Calculated properties

[HSE06 on r2SCAN geometries] InGaZnO4 in a low-density amorphous state at 4.75 g/cm³, In atom (with a share of the trapped electrons; neighbours O at 2.13, 2.15, 2.19, 2.22 and 2.46 Å; nearest metal Ga at 2.62 Å; 3.14 Å from the defect) at interstitial H (charge -1; as a hydroxyl; nearest metals Ga at 2.4 Å, Zn at 2.5 Å, In at 2.5 Å, Zn at 3.0 Å and In at 3.0 Å) (remark: such values missed their lab check, which had only other elements; a learned potential made the glass; it may ionize in a larger cell; metals trap two of the electrons, and in HSE06 such forms are almost never as stable as charge +1): quadrupole coupling C_Q of ¹¹⁵In = -165 MHz, field-gradient asymmetry η = 0.68
[CCSD(T)//ωB97X-D3(BJ)] gas-phase dissociative electron attachment e⁻ + MeCpH → MeCp⁻ + H, parent molecule: 1-methylcyclopentadiene (remark: not checked against measurements): thermochemical threshold energy at 0 K = 1.79 eV
[r2SCAN+rVV10] PSG with a 1:8 P:Si atomic ratio (modeled as Si32P4O74), one Ar atom (remark: not checked against measurements; the glass is a bond-switching model): barrier to permeation (highest point of the easiest path through the glass, relative to the free gas, median over 5 cells) = 1.03 eV, barrier to permeation with zero-point energy (highest point of the easiest path through the glass, relative to the free gas, median over 5 cells) = 1.06 eV, barrier to diffusion (highest point of the easiest path through the glass, relative to the lowest site, median over 5 cells) = 1.27 eV, barrier to diffusion with zero-point energy (highest point of the easiest path through the glass, relative to the lowest site, median over 5 cells) = 1.29 eV
[RPBE on r2SCAN geometries] K on W's site in amorphous W2N, mean over sites (remark: not checked against measurements; a learned potential made the glass; the glass settled further at some sites): substitution energy (against bulk K and bulk W) = 5.32 eV
[HSE06 on r2SCAN+rVV10 geometries] Hf-substituted perovskite SrTiO3 (1 Hf on Ti sites per 4 formula units), (001) film at +2% biaxial strain, space group P1 (remark: not checked against measurements; for one orientation of the dopants): computed band gap = 4.17 eV
[r2SCAN ΔSCF on r2SCAN+rVV10 geometries] pristine InP(110), N atom (in C6H18HfN3; bonded to 2 C and Hf; one of 2 alike) of the adsorbed product of the step Hf(NMe2)4 → Hf(NMe2)3* + NMe2*, coverage 0.68 per nm² (remark: its lab check passed, but had no case like this; the product may have lower forms): core-level N 1s binding energy (from the vacuum level of the adsorbate-free surface, calibrated to one measured line) = 403.24 eV
[DFT-r2SCAN] hafnium carbide HfC (Fm-3m), vacancy-assisted copper migration, on Hf's site, paired with a vacancy of Hf (remark: this method missed its lab check; a lower path may be missing): activation energy of diffusion at a fixed vacancy concentration = 2.07 eV
[DFT-HSE06] zinc-blende Si0.5Ge0.5 (F-43m), carbon at an interstitial site (C_i), an ordered alloy, in the lowest form on its migration path (remark: not checked against measurements): relaxation volume (charge 0) = 9.3 Å³
[RPBE] Cu self-diffusion along the coincidence interface of Cu(111) with Al-terminated α-Al2O3(0001), matched at 13:4 surface cells, rotated by 13.9°, Al2O3 strained by -4.2% and -4.2% (remark: the same calculation in r2SCAN missed its lab check; an idealized interface; metastable, as the host can rebuild around the defect; the cell's two interfaces act on each other across the thin layer): formation energy of the Cu self-interstitial = 0.55 eV
[r2SCAN+rVV10] AlMe adsorbed on bare Cu(111), coverage 1.14 per nm², intact: net Bader charge on the adsorbate = 1.10 e, work function change on adsorption = -0.46 eV
[r2SCAN+rVV10] a 3-atom Zn cluster on W(110), lowest heaped or upright form: shortest Zn-Zn distance within the cluster = 2.44 Å, shortest distance to a surface W atom = 2.60 Å, net Bader charge on the cluster = -0.10 e, net Hirshfeld spin moment on the cluster = 0.0 μB, adhesion energy against the free cluster frozen in this shape (positive if bound) = 4.75 eV
[DFT-r2SCAN] amorphous In-Ga-Zn oxide (In:Ga:Zn = 1:2:1), Ga atom (with a share of the trapped electrons; neighbours O at 1.84, 1.91 and 1.97 Å; nearest metal In at 2.55 Å; 2.6 Å from the defect) at an O vacancy holding one H (charge -1; as H on metal; the missing O was bonded to 1 In, 1 Ga and 1 Zn; nearest metals In at 2.0 Å, Zn at 2.1 Å, Ga at 2.6 Å, Ga at 3.2 Å and Zn at 3.5 Å) (remark: such values missed their lab check; a learned potential made the glass; metals trap two of the electrons, and in HSE06 such forms are almost never as stable as charge +1; includes a lasting rearrangement of the glass): quadrupole coupling C_Q of ⁷¹Ga = 27.2 MHz, field-gradient asymmetry η = 0.18
[one-shot HSE06 on r2SCAN+rVV10 orbitals and geometries] free-standing (111) slab of monoclinic (P21/c) Hf0.5Zr0.5O2 with 5 cation layers, Hf and Zr in alternate planes, with 2 H2O taken up on each face per 49 Å² cell (remark: not checked against measurements; sensitive to the arrangement of H; the k-mesh can miss a band edge): electron affinity (from the bulk band edge, face with the higher vacuum level) = 2.16 eV, electron affinity (from the bulk band edge, face with the lower vacuum level) = 2.12 eV
[r2SCAN on HSE06 geometries] diamond cubic Si (Fd-3m), iron at an interstitial site next to a substitutional aluminum atom (Fe_i–Al_Si), charge 0, spin 3/2, about Cs symmetry, nucleus: Si with 4 Si at 2.32 to 2.35 Å, 4.82 Å from the atom with the most spin (remark: the isotropic part lacks core polarization): isotropic ²⁹Si hyperfine coupling a = -10.2 MHz, axial ²⁹Si hyperfine coupling b (A∥ = a + 2b) = -1.89 MHz
[DFT-r2SCAN] rhodium silicide Rh2Si (Pnma), missing rhodium atom (VRh) (remark: this method missed its lab check on diffusion in compounds): migration barrier (along a) = 1.55 eV, activation energy of diffusion, formation plus migration (along a, stoichiometric crystal at 300 °C) = 2.96 eV, migration barrier (along b) = 0.93 eV, activation energy of diffusion, formation plus migration (along b, stoichiometric crystal at 300 °C) = 2.34 eV, migration barrier (along c) = 1.55 eV, activation energy of diffusion, formation plus migration (along c, stoichiometric crystal at 300 °C) = 2.96 eV
[rev-vdW-DF2] the reaction cyclo[CCHCH(O)CHCHCH]* + O* → cyclo[CCCH(O)CHCHCH]* + OH* on Ir(211) (remark: not checked against measurements): reaction energy (each species adsorbed separately) = -0.10 eV